Calculations on the reaction AlH(CH3)2* → AlH(CH3)* + CH3* on Al/Sc-terminated Al3Sc(111) precovered with 2.5 (MeCp) per nm² (2.03 nm² cell) with rev-vdW-DF2 (remark: the surface itself rearranges; may include a further rebuilding of the surface) yield a length of the breaking Al-C bond in the transition state of 2.59 Å, a magnitude of the imaginary vibrational wavenumber at the saddle point, slab kept rigid of 151 cm^-1, a Q_ads^TS (Bader, net) of -1.03 e and a change in forward activation energy on including zero-point energy of -0.03 eV.